DFT results

When a Pca2_1 Hf0.5Zr0.5O2(111) ferroelectric capacitor with Pt(111) electrodes under short-circuit boundary conditions (6 cation planes thick, ordered alloy, fcc Pt strained to fit the film, abrupt single-domain model, polarization counted from cubic fluorite, with Y in place of all the outermost cations and 1/2 O removed for each outermost cation at its top interface, polarized toward the top interface, at the interface that the polarization points toward) is calculated with r2SCAN+rVV10 (remark: not checked against measurements; an electrode reconstructed; the film reconstructed here), the areal density of contacts from the film's O to the electrode's Pt is 4.4 per nm², the shortest length of contacts from the film's O to the electrode's Pt is 2.07 Å, the mean length of contacts from the film's O to the electrode's Pt is 2.08 Å, the areal density of contacts from the film's Y to the electrode's Pt is 33.1 per nm², the shortest length of contacts from the film's Y to the electrode's Pt is 2.92 Å and the mean length of contacts from the film's Y to the electrode's Pt is 3.42 Å.